DFT results

ordered W₀.₅Mo₀.₅Te₂ [P-3m1, trigonal]
functional: rVV10
average volume per atom: 26.6 A^3/atom

lithium copper nickel fluoride LiCu₂NiF₇ [C2/c, monoclinic]
functional: r2SCAN
net magnetic moment μ: 0.00 μ_B/atom

intermetallic TaMo [R-3m, rhombohedral]
functional: PBE
DOS within ~0.2 eV of E_F: 0.920 states/eV per atom

Tc2Al [I4/mmm], -0.75% uniaxial strain along [001]
functional: PBEsol
remark: without LO-TO splitting
highest-frequency Γ mode without LO–TO splitting: 349 cm⁻¹